Calculations on a surface Al atom (bonded to 4 O; 3.0 Å below the adsorbate-free surface's top heavy atom) beside reacted Zr(NEtMe)4 (turned into C12H33N4Zr (with H from the slab, on O)) on amorphous Al2O3 surface at a coverage of 7.2 OH per nm² (adsorbate coverage of 0.45 per nm²) with r2SCAN+rVV10 (remark: one small patch, and a learned potential made the glass; the surface is metastable, as it has a lower form; other products may be lower) yield a distance from Al to its nearest bonded O neighbour of 1.74 angstrom and a longest Al–O bond length of 1.81 angstrom.